Calculated properties

formula, space group, system, method, top sub-cell FF [%]
ordered In₀.₇₅Ga₀.₂₅P, "P4̄3m, #215", "thickness: 1500, lifetime: 10", a simulation of the tandem cell, 86